Computed values

DFT-r2SCAN gives tetragonal Nb4VSi3 (I4/mcm) an average volume per atom of 15.4 Å³ per atom.